First-principles data

[Cu(C2H3N)(H2O)5]²⁺(aq), octahedral, doublet, ligand bound by 1 N; ligand, in any protonation state: acetonitrile by ωB97M-V/SMD//B3LYP-D4 with no outer waters => WBI(Cu–N_ligand) 0.24, lowest Cu–H2O bond order (Wiberg) 0.07, highest Wiberg bond index (WBI) between Cu and a coordinated water molecule 0.18